First-principles data

Q: What does DFT-PBEsol give for a Sc-for-Hf substitution (ScHf) in Cu4Ni3Hf2 in C2/m, monoclinic (1/8 substitution)?
A: The density of states within about 0.4 eV of the Fermi level is 0.538 states/eV per atom.

Task: estimate the DFT-PBEsol result for the (0001) face of Co4Fe3Ge2 in P-3m1, trigonal (14.8 Å thick).
Answer: surface energy 2.54 J/m²

Task: estimate the DFT-HSE06 result for the (110) face of Ru5TaSi4 in P4/mmm, tetragonal (8.2 Å thick).
Answer: density of states within about 0.2 eV of the Fermi level 0.269 states/eV per atom

Task: estimate the WC result for Zn2Ca3Ge4 in C2/m, monoclinic.
Answer: computed band gap 0.00 eV

Q: What does r2SCAN+D3(BJ) give for the (11-20) face of ZnCd2S2Te in P3m1, trigonal (8.3 Å thick)?
A: The surface energy is 0.32 J/m².

Task: estimate the DFT-PBEsol result for a Zr-for-Hf substitution (ZrHf) in AlAuNiHf in P-3m1, trigonal (1/8 substitution).
Answer: substitution energy -0.10 eV

Task: estimate the DFT-PBEsol result for the (11-20) face of ordered Ga0.75Al0.25P0.25Sb0.75 in P3m1, trigonal (6.3 Å thick).
Answer: surface energy 0.53 J/m²

Q: What does DFT-HSE06 give for a (10-10) film of La3Pd6Zn2Al (about 10 Å thick (on the ordered crystal's own axes), with Sc for the outermost La) (remark: doubtful: the cells may differ in a second way, such as a distortion that only some of them made, so their differences needn't come from the stated change)?
A: The density of states within about 0.2 eV of the Fermi level is 0.362 states/eV per atom.

Task: estimate the SOGGA result for Au3Ag5Hf2 in Amm2, orthorhombic.
Answer: volume 17.4 Å³ per atom

Q: What does DFT-r2SCAN give for Mg2Pd2Ga3 in C2/m?
A: The lattice constant a is 9.307 Å, the lattice constant b is 4.096 Å, the lattice constant c is 6.661 Å, the density is 6.585 g/cm³, the mean distance to the nearest neighbour is 2.577 Å and the β of the conventional cell is 110.8 °.

Q: What does DFT-PBEsol give for the neutral Fe self-interstitial (Fe_{i}) in FeGdSi in P4/nmm, tetragonal (24-atom supercell, referenced to the pure elements)?
A: The formation energy is 1.74 eV.

Q: What does PBEsol+D3 give for CsRbLi2Br4 in Imm2?
A: The shear modulus (Hill average) is 6.47 GPa, the Young's modulus (Hill average) is 17.17 GPa, the highest zone-centre vibration of the computed cell is 393.6 cm⁻¹, the energy of mixing from RbLiBr2 and CsLiBr2 in the Immm structure is 2.303 meV/atom, the Poisson's ratio (Hill average) is 0.328 and the longitudinal speed of sound in a polycrystal is 2.641 km/s.

Q: What does MS-PBEl give for HfGa2MgO6 in R3, rhombohedral?
A: The computed widest gap near the Fermi level is 4.039 eV and the computed gap between filled and empty levels is 4.039 eV.

Q: What does PET-OMAD-S (machine-learned potential) give for the (100) face of Ag3Au2Mg2 in C2/m, monoclinic (4.4 Å thick)?
A: The surface energy is 1.19 J/m².

Q: What does DFT-r2SCAN give for the (100) surface of V5Cr in Cmmm (10.4 Å film)?
A: The density of states within about 0.2 eV of the Fermi level is 1.410 states/eV per atom.

Q: What does DFT-PBEsol give for a (110)-oriented film of ordered Hg0.5Zn0.5S (slab thickness of about 8 Å, indexed in the ordered cell, S atoms nearest the surface replaced with Se)?
A: The electron affinity is 4.29 eV.